When tetragonal CuIn3As2Se2 [P-4m2] is calculated with r2SCAN+rVV10, for its lowest face, the γs is 0.37 J m-2 and the surface IP is 5.95 eV.
When orthorhombic ScMoGe [Pnma] is calculated with r2SCAN, for its lowest face, the γs is 1.76 J m-2 and the electron work function is 4.30 eV.
We ran PBEsol, for its lowest face on hexagonal Ti5CuSn3 [P63/mcm] and found that its γs is 1.60 J m-2 and its electron work function is 4.41 eV.
We ran r2SCAN+rVV10, for its lowest face on orthorhombic SmIrIn2 [Cmcm] and found that its γs is 1.18 J m-2 and its electron work function is 3.30 eV.
When zircon-type ThGeO4 is calculated with r2SCAN, for its lowest face, the γs is 0.86 J m-2 and the surface IP is 7.29 eV.
We ran r2SCAN, for its lowest face on tetragonal BaMnCuAs2 [I-4m2] and found that its γs is 0.59 J m-2 and its electron work function is 3.67 eV.
We ran r2SCAN+rVV10, for its lowest face on tetragonal YFeSi [P4/nmm] and found that its γs is 0.99 J m-2 and its electron work function is 2.95 eV.
When Ti3AlC2 MAX phase is calculated with r2SCAN, for its lowest face, the γs is 2.12 J m-2 and the electron work function is 4.52 eV.
We ran r2SCAN, for its lowest face on HfZr4N6 [Cmcm] and found that its γs is 1.38 J m-2 and its electron work function is 4.00 eV.
We ran r2SCAN, for its lowest face on rhombohedral Zr2CTe [R3m] and found that its γs is 0.97 J m-2 and its electron work function is 4.80 eV.
When tetragonal MnPd4 [I4/m] is calculated with r2SCAN, for its lowest face, the γs is 1.50 J m-2 and the electron work function is 4.92 eV.
When tetragonal TiTaCu [P4/nmm] is calculated with r2SCAN, for its lowest face, the γs is 2.15 J m-2 and the electron work function is 4.43 eV.
When rhombohedral Zr3O2 [R-3m] is calculated with r2SCAN+rVV10, for its lowest face, the γs is 1.19 J m-2 and the electron work function is 4.10 eV.
When B20 CoSi [P213] is calculated with r2SCAN, for its lowest face, the γs is 2.11 J m-2 and the electron work function is 4.56 eV. As measured, it has a work function of 4.87 eV (polycrystal).
When V4SiC2 [Cmcm] is calculated with r2SCAN, for its lowest face, the γs is 2.00 J m-2 and the electron work function is 4.47 eV.
When Sc3As2 [Pnma] is calculated with r2SCAN, for its lowest face, the γs is 0.99 J m-2 and the electron work function is 3.50 eV.
When orthorhombic MgAuZn [Cmcm] is calculated with r2SCAN+rVV10, for its lowest face, the γs is 1.01 J m-2 and the electron work function is 4.08 eV.
When monoclinic Y2GaSn [P21/m] is calculated with r2SCAN+rVV10, for its lowest face, the γs is 1.03 J m-2 and the electron work function is 2.81 eV.
When tetragonal Ti4TaC4 [I4/m] is calculated with r2SCAN, for its lowest face, the γs is 1.85 J m-2 and the electron work function is 3.89 eV.
When hexagonal RbSc3S4 [P63/mmc] is calculated with r2SCAN, for its lowest face, the γs is 0.46 J m-2 and the electron work function is 2.17 eV.
We ran r2SCAN, for its lowest face on hexagonal Y3In [P63/mmc] and found that its γs is 0.99 J m-2 and its electron work function is 3.30 eV.
When rhombohedral Y3N2 [R-3m] is calculated with r2SCAN+D4, for its lowest face, the γs is 1.12 J m-2 and the electron work function is 3.54 eV.
When orthorhombic Ti3AsN [Cmcm] is calculated with r2SCAN, for its lowest face, the γs is 1.37 J m-2 and the electron work function is 3.80 eV.
When hexagonal Ti6Ga2P [P-62m] is calculated with r2SCAN, for its lowest face, the γs is 2.09 J m-2 and the electron work function is 4.06 eV.